Computed values

| Crystal | Space group | Method | Modulus of elasticity in shear [GPa] | Modulus of elasticity [GPa] |
|---|---|---|---|---|
| SiSe | C2/m | r2SCAN+rVV10 | 11 | 28 |